Gd2SCl4(001) surface (C2/c), 6.8 Å film | HSE06 | computed band gap 4.0 eV
YAuO2 (R-3m) | HSE06 | computed band gap 3.6 eV
SrMoO4 (C2/c), Au substituting for Mo, 1 in 4 | HSE06 (remark: doubtful: two programs disagree under PBEsol) | mean distance from the doped site to its 4 nearest neighbours 1.917 Å | change in volume per atom 2.083 %
SrMo6PS7 (P1), middle pair | r2SCAN (remark: doubtful: the cells may differ in a second way, such as a distortion that only some of them made, so their differences needn't come from the stated change) | density of states within about 0.4 eV of the Fermi level 0.439 states/eV per atom
K2HgSeTe(100) surface (P2_1/m), 15.9 Å film | HSE06 | electron affinity 2.5 eV
TiMo6Al (C2/m), neutral Mo vacancy (next to 2 Al, 4 Mo and 2 Ti), 24-atom cell | r2SCAN | mean outward shift of the defect site's first shell of neighbours -0.061 Å | largest shift of a host atom 0.106 Å
YCo2Ga2 (P4/nmm) | MACE-MPA-0 (machine-learned potential) | bulk modulus 102 GPa
ZrSnS4, neutral Sn on the Zr site in a sheet, 36-atom cell, from the pure elements | PBEsol | defect formation energy 3.7 eV